Simulation summary

compound	space group	system	method	remark	result
OH⁻-mediated Si–O bond scission in the SiO$_{2}$ model cluster Si(OSiH$_{3}$)(OH)$_{2}$-OSiH$_{3}$ in water	-	associative attack at 1 molar etchant, with 3 more water molecules included explicitly	PBE0-D3(BJ)/SMD//B3LYP-D4	this method missed its lab check; the change with temperature is unreliable	log10 of the per-bond transition state theory rate in s⁻¹ at 80 °C in 1 M etchant 3.5
AlN(10$\bar{1}$0), outermost Al atoms each bonded to one NH$_{2}$, outermost N atoms each bonded to one H	-	reaction N-AlEt2* + N2H4 → N-AlEt(NHNH2)* + C2H6 (co-reactant's ligand exchange; following N-H* + AlEt3 → N-AlEt2* + C2H6; the grafted Al is bonded to one N and one NH2 of the surface), A = 0.93 nm² per surface cell	rev-vdW-DF2//r2SCAN+rVV10	r2SCAN+rVV10 missed its lab check on barriers	energy barrier measured from the adsorbed state 1.30 eV; E$_{TS}$ − E(separated reactants) 0.81 eV; E$_{a}$,rev (from adsorbed products) 1.97 eV
TMS-capped α-cristobalite SiO$_{2}$(101) (2.4 OTMS/nm², 2.4 OH/nm²)	-	etch step (*O)Si(CH3)3 + HF(g) → *OH + SiF(CH3)3(g) (HF breaking the last Si-O back bond), surface area of 1.63 nm² per cell	rev-vdW-DF2//r2SCAN+rVV10	not checked against measurements	pre-reaction adsorption energy, negative for a bound state -0.54 eV; energy of the separated products relative to the separated reactants -0.44 eV; most favorable ΔE$_{r}$ among the sites examined, with reactants and products both at infinite separation -0.54 eV; reaction energy from the separated reactants to the adsorbed products, before desorption -0.98 eV; energy change on desorption of the gaseous product 0.54 eV
solid Zn(tmeda)(C4H7)2 (C4H7 has SMILES [CH-]=C(C)C)	-	molecular crystal in the P21/c structure, primitive cell of 4 formula units	PBE0-D4//rev-vdW-DF2	the same calculation in rev-vdW-DF2 missed its lab check on differences between like compounds	ΔE$_{sub}$ (static, no vibrations) 104.9 kJ/mol; ΔH$_{sub}$(298 K) estimated as ΔE$_{static}$ − 2RT 99.9 kJ/mol; ΔE$_{disp}$ (D4 part of the static sublimation energy) 108.9 kJ/mol
amorphous In-Ga-Zn oxide (In:Ga:Zn = 2:2:1)	-	O atom (of a hydroxyl; neighbours Ga at 1.92 Å (which has 5 O), Zn at 2.00 Å (4 O); H at 0.995 Å; 1.0 Å from the defect) at interstitial H (charge +1; as a hydroxyl; nearest metals Ga at 2.3 Å, Zn at 2.5 Å, Zn at 2.9 Å, In at 3.0 Å and In at 3.1 Å)	HSE06 ΔSCF on r2SCAN geometries	a learned potential made the glass; without the cell's charged background, about 0.2 eV higher per unit of positive charge	oxygen 1s core-level binding energy minus its mean value in the film without defects 1.48 eV
amorphous 1:1:2 indium-gallium-zinc oxide	-	O atom (bonded to 1 In and 2 Zn; 3.50 Å from the defect) at interstitial H (charge -1; as H on metal; nearest metals Zn at 1.7 Å, In at 2.0 Å, Zn at 2.5 Å, Ga at 3.1 Å and Zn at 3.1 Å)	LAK on r2SCAN geometries	such values missed their lab check; a learned potential made the glass; usually not the lowest form at this charge	¹⁷O quadrupole coupling constant (C_Q) 4.17 MHz
stepped (000$\bar{1}$) surface of 4H-SiC (bilayer step height), all other surface sites capped by H	-	reaction H(g) + CH3* → CH2* + H2(g) (abstraction by a radical) at a surface Si atom at a step's edge, with an H-terminated Si neighbour, 2.62 nm² supercell	transition-state theory on HSE06-D3(BJ)//r2SCAN+rVV10	r2SCAN+rVV10 missed its lab check on barriers; a barrierless path may exist	common logarithm of the barrier-crossing frequency per free site, in s⁻¹, from the gas at 1 Torr and 1100 °C 4.6; common logarithm of the barrier-crossing frequency per free site, in s⁻¹, from the gas at 1 Torr and 1350 °C 4.8; common logarithm of the barrier-crossing frequency per free site, in s⁻¹, from the gas at 1 Torr and 1600 °C 4.9
gas-phase abstraction TS for Nb(CH$_{3}$O)$_{5}$ + H → Nb(CH$_{3}$O)$_{4}$(HCHO) + H$_{2}$	-	on the S = 1/2 spin surface	ωB97X-D3(BJ)	-	magnitude of the imaginary wavenumber 1296 1/cm; overall charge on the first reactant's atoms by Hirshfeld (stockholder) partitioning 0.05 e; sum of atomic spin populations over the first reactant 0.54
magnesium oxide (MgO)	Fm$\bar{3}$m	substitutional C impurity at the O site (C$_{O}$), charge 0, spin 1, about D3d symmetry, nucleus: O with 6 Mg at 2.08 to 2.11 Å, 3.03 Å from the atom with the most spin, mean of 6 alike	DD-PBE0 on HSE06 geometries	-	¹⁷O isotropic hyperfine coupling constant -0.73 MHz; uniaxial hyperfine constant b of the oxygen-17 nucleus (A∥ = a + 2b) -0.95 MHz; oxygen-17 quadrupole coupling constant (QCC) 0.50 MHz; Voronoi spin population of the atom 0.007 electrons
gas-phase reaction [Al(nPr)3]2 → 2 Al(nPr)3	-	-	r2SCAN-D4//PBE0-D3(BJ)	-	reaction enthalpy for dissociation at 298 K 90.2 kJ/mol
organosilicate glass (SiCOH) with one methyl group to each Si (modelled as Si22C22O33H66)	-	reaction Si-CH3 + HCl → Si-Cl + CH4 of one molecule with one Si-CH3 bond, at one 1.84 Å bond picked for a low transition state, with the attacked Si bonded to 3 O and 1 C, and the leaving C to 3 H and 1 Si at angles of 111°, 111° and 112° to the bond	PBE0-D3(BJ) on r2SCAN+rVV10 geometries	barely checked against measurements; the glass is a bond-switching model; probably about 0.2 eV too low, to judge by coupled cluster on molecules	E(TS) − E(free molecule) − E(empty glass) 1.29 eV; barrier to reaction from the molecule's energetically most favourable state beside the bond 1.78 eV
clean RuAl(110)	-	F atom (bonded to Mo, and to Al of the surface; F-Mo 2.09 Å, F-surface Al 1.85 Å; one of 2 alike) of intact adsorbed MoF6, surface coverage 1.00 nm⁻²	r2SCAN on r2SCAN+rVV10 geometries	partly dissociated, with a bond stretched by over 18%; at best metastable, as a reacted form is lower	F Bader charge (ground state) -0.79 e; Bader atomic charge q(F) in the core-hole final state, hole charge counted -0.09 e; Bader electron gain ΔN of the adsorbate in response to core ionization (overestimates the transferred charge) 0.54
zinc-blende gallium antimonide	-	substitutional Sn impurity at the Ga site (Sn$_{Ga}$), +1 charge state, excluding phonon scattering by free carriers	PBEsol (partly with r2SCAN force constants) + T-matrix and Boltzmann transport	the same calculation in r2SCAN missed its lab check on dopants that give free carriers; the defect's scattering is probably a little low; the host's gap nearly or wholly closes in this functional	defect concentration n$_{d}$ that lowers κ$_{L}$ by 10% at 300 K 3.6e+19 cm^-3; defect concentration n$_{d}$ that lowers κ$_{L}$ by 50% at 300 K 6.2e+20 cm^-3
SiIN(C(CH3)(NCH3))(CH3) adsorbed on Ni/Si-terminated NiSi(111)	-	-	rev-vdW-DF2	this method missed its lab check	formation energy against CH$_{4}$(g), NH$_{3}$(g), SiH$_{4}$(g), HI(g) and H$_{2}$(g) 1.22 eV
clean C54-TiSi$_{2}$(001)	-	C atom (bonded to 3 H and C; 2.9 Å above the adsorbate-free surface's top heavy atom) of intact adsorbed acetone, surface coverage 0.64 nm⁻²	PBEsol ΔSCF on r2SCAN+rVV10 geometries	its lab check passed, but had no case like this; the thin slab distorts; the surface is metastable, as it has a lower form	binding energy E$_{b}$ of the carbon 1s level with respect to the Fermi energy after calibration to one experimental line 285.03 eV
amorphous 2:3:1 indium-gallium-zinc oxide	-	In atom (bonded to 6 O; 2.64 Å from the defect) at interstitial H (charge +1; as a hydroxyl; nearest metals Ga at 2.6 Å, In at 2.6 Å, Ga at 2.7 Å, In at 2.8 Å and In at 3.0 Å)	DFT (r2SCAN)	such values missed their lab check, which had only other elements; a learned potential made the glass	¹¹⁵In C_Q 191 MHz; asymmetry η$_{Q}$ of the quadrupole coupling tensor 0.65